Simulation summary

WC predicts that a (112̄0)-oriented K₂AgAuTe₂ surface (P6̄m2) (9.4 Å thick film) has a calculated direct band gap of 1.867 eV.